Computed values

* amorphous SiO2 with 4.1 OH per nm², etch step (*O)3SiF + HBr(g) → (*O)2SiBrF + *OH (HBr breaking the Si-O back bond), at the Si that starts bonded to F at 1.56, O at 1.61, O at 1.62 and O at 1.63 Å, whose 1.63 Å bond breaks, 1.45 nm² cell: transition-state theory on HSE06-D3(BJ)//r2SCAN+rVV10 with a ωB97M-V cluster correction (remark: r2SCAN+rVV10 missed its lab check on barriers; one patch of a glass that a learned potential made; one site of one small amorphous model; the surface is metastable, as it has a lower form) log10 of the rate of crossing the barrier in s⁻¹ (from the gas at 1 Torr, per free site, 25 °C) -12.6, log10 of the rate of crossing the barrier in s⁻¹ (from the gas at 1 Torr, per free site, 250 °C) -6.2, log10 of the rate of crossing the barrier in s⁻¹ (from the gas at 1 Torr, per free site, 600 °C) -2.7, log10 of the rate constant of crossing the barrier in s⁻¹ (from the adsorbed state, 25 °C) -12.1, log10 of the rate constant of crossing the barrier in s⁻¹ (from the adsorbed state, 250 °C) -1.9, log10 of the rate constant of crossing the barrier in s⁻¹ (from the adsorbed state, 600 °C) 3.4
* clean Si(001)-(2×1) surface, reaction H2O(g) → OH* + H* (dissociative adsorption) at neighbouring atoms of two dimers in one row (bare Si and bare Si), lateral cell area of 2.36 nm²: transition-state theory on RPBE//r2SCAN+rVV10 (remark: r2SCAN+rVV10 missed its lab check on barriers; the path was followed in a higher electronic state) log10 of the rate of crossing the barrier in s⁻¹ (from the gas at 1 Torr, per free site, 600 °C) 2.8, log10 of the rate of crossing the barrier in s⁻¹ (from the gas at 1 Torr, per free site, 800 °C) 2.7, log10 of the rate of crossing the barrier in s⁻¹ (from the gas at 1 Torr, per free site, 1000 °C) 2.7, log10 of the rate constant of crossing the barrier in s⁻¹ (from the adsorbed state, 400 °C) 10.9, log10 of the rate constant of crossing the barrier in s⁻¹ (from the adsorbed state, 600 °C) 11.2, log10 of the rate constant of crossing the barrier in s⁻¹ (from the adsorbed state, 800 °C) 11.5